Calculated properties

Within r2SCAN+rVV10, CsF5Pd (space group P-1) (no spin) is found to have a density of 4.75 g/cc and a cohesive energy of 3.44 eV/atom.
Within r2SCAN+U, Br4MnRb2 (space group I4/mmm) is found to have a density of 3.70 g/cc and an energy above the convex hull of competing phases of 6 meV atom⁻¹.
Within PBE force theorem, mean field, BaMn2N2 (space group I4/mmm) (transition: Néel) is found to have a MFA Néel temperature from force-theorem J_ij of 2154 K.
Ruddlesden-Popper Ba2PbO4 (space group I4/mmm) was studied in DFT (r2SCAN), where its shear modulus of elasticity equals 48 GPa and its elastic modulus (E) equals 123 GPa.
Within hybrid DFT (HSE06), ordered Hg0.8Cd0.2O (space group C2) is found to have a theoretical min. direct gap of 1.45 eV.
AgKTe2 (space group P4/mbm) was studied in HSEsol, where its formation energy from the elements equals -0.44 eV/atom.
K2SiTe3 (space group Cmc21) was studied in DFT (r2SCAN), where its atomic volume equals 43.4 Å3/atom.
LuPdAu (space group I4mm) was studied in DFT (r2SCAN), where its net magnetic moment μ equals 0.00 Bohr magnetons per atom.
Li2OsSi3 (space group P63/mmc) was studied in DFT (r2SCAN), where its density equals 5.60 g/cc, its energy above the convex hull of competing phases equals 79 meV atom⁻¹, its cohesive energy equals 4.51 eV/atom and its density of states at the Fermi level equals 0.50 per eV per atom.
Within DFT (r2SCAN), Ti7S12 (space group P-1) is found to have a density of 3.37 g/cc, an energy above the convex hull of competing phases of -2 meV atom⁻¹, a cohesive energy of 5.17 eV/atom and a density of states at the Fermi level of 0.49 per eV per atom.
AsCrCuO5 (space group C2/c) was studied in r2SCAN+rVV10, where its atomic volume equals 11.5 Å3/atom.
Within r2SCAN+rVV10, CrI6K2Li (space group C2/m) is found to have a formation energy from the elements of -1.13 eV/atom.
AgCsF7Ti (space group Cmcm) was studied in r2SCAN+U, where its atomic volume equals 17.3 Å3/atom.
Within DFT (PBE), ordered Hf0.5Zr0.5Co2 (space group F-43m) is found to have an atomic volume of 13.6 Å3/atom.
Within r2SCAN+D4, P3N4H2Br7 (space group Cm) is found to have a theoretical min. direct gap of 2.91 eV.
ordered Mg0.75Zn0.25O (space group Cmmm) was studied in r2SCANh, where its net magnetic moment μ equals 0.00 Bohr magnetons per atom.
Within r2SCAN+rVV10, CsLuO2 (space group P63/mmc) is found to have a formation energy from the elements of -2.95 eV/atom.
Within DFT (r2SCAN), IrCu (space group P-6m2) is found to have an atomic volume of 13.2 Å3/atom.
GaPtU (space group P-62m) was studied in DFT (r2SCAN), where its largest local moment equals 2.24 μ_B, its net magnetization equals 0.00 T, its modulus of the electron spin polarization P(E_F) equals 0.0 % and its energy change from FM to the most stable non-FM ordering equals -33 meV per magnetic atom. Experimentally, it has a saturation moment per atom of 0.4 μB (Fe2P type, polycrystal, 4.2 K, spontaneous moment).
Within DFT (r2SCAN), Fe5CoP3 (space group Amm2) is found to have a net magnetic moment μ of 0.94 Bohr magnetons per atom.
Within DFT (PBE), EuCo2P2 (space group I4/mmm) is found to have a formation energy from the elements of -0.94 eV/atom.
Cl6Cu3Ti (space group P31m) was studied in r2SCAN+U+rVV10, where its density equals 3.56 g/cc and its energy above the convex hull of competing phases equals 61 meV atom⁻¹.
Within DFT (r2SCAN), Ga9Pd2U3 (space group Immm) (no spin) is found to have an atomic volume of 17.9 Å3/atom.
O3-sodium chromium oxide was studied in DFT (r2SCAN), where its largest local moment equals 2.41 μ_B, its net magnetization equals 0.00 T and its energy change from FM to the most stable non-FM ordering equals -31.9 meV per magnetic atom.